First-principles data

Li2CaP2O7 in R32, no. 155
functional: r²SCAN shifted to the HSE06 gap
onset of direct absorption at 1 per μm: 7.68 eV
calculated onset above band gap: 0.75 eV
onset of direct absorption at 10 per μm: 8.78 eV
direct absorption at 589 nm: 0.00 per μm
efficiency of an ideal solar cell 0.5 μm thick by direct absorption: 0.0 %

NaLiTi3O7 in Fmmm, no. 69
functional: r²SCAN shifted to the HSE06 gap
onset of direct absorption at 1 per μm: 4.57 eV
calculated onset above band gap: 0.27 eV
onset of direct absorption at 10 per μm: 4.80 eV
direct absorption at 589 nm: 0.00 per μm
efficiency of an ideal solar cell 0.5 μm thick by direct absorption: 0.0 %

C9H5N3 in P21/c
functional: r²SCAN+rVV10 shifted to the HSE06 gap
onset of direct absorption at 1 per μm: 3.14 eV
calculated onset above band gap: 0.01 eV
onset of direct absorption at 10 per μm: 3.21 eV
direct absorption at 589 nm: 0.00 per μm
efficiency of an ideal solar cell 0.5 μm thick by direct absorption: 3.2 %

NaCaMnO4 in Cmcm
functional: r²SCAN+U shifted to the HSE06 gap
onset of direct absorption at 1 per μm: 3.75 eV
calculated onset above band gap: 0.17 eV
onset of direct absorption at 10 per μm: 3.79 eV
direct absorption at 589 nm: 0.00 per μm
efficiency of an ideal solar cell 0.5 μm thick by direct absorption: 0.4 %